{"compound": "phosphosilicate glass (P/Si molar ratio 0.125, simulated as Si₃₂P₄O₇₄)", "system": "reaction P-O + H2S → P-SH + H-O of one molecule with one P-O bond, at the saddle point for cleavage of one representative 1.55 Å bond between the attacked P, bound to 4 O, and the leaving O, bridging 1 P and 1 Si at 152°", "method": "r²SCAN+rVV10", "remark": "the glass is a bond-switching model; other bonds change too; the highest of 2 saddles; a higher saddle may lie on the way", "partial charge of the attacked phosphorus from Bader analysis [e]": 3.37, "Bader charge on the leaving O atom [e]": -1.52, "Bader charge on the S atom of the molecule [e]": -0.34, "net Bader charge on the transferring H [e]": 0.68}